Computed values

With isotropic Eliashberg theory in r2SCAN, we obtain for Zr2CO (C2/c) a superconducting temperature by isotropic Eliashberg theory in r2SCAN of 2.6 K.